{"compound": "gas-phase reaction ZrCpH3 → ZrCpH2 + H", "method": "PBE0-D3(BJ)", "Zr-L bond length in the reactant (L = leaving ligand, bound through H) [Å]": 1.865, "Wiberg-Mayer bond order to the leaving group (total)": 0.85, "relaxed force constant of the dissociating bond [N/m]": 150, "net charge on the dissociating ligand in the undissociated reactant from Bader analysis [e]": -0.56, "vertical bond dissociation energy, electronic energy only [kJ mol⁻¹]": 312}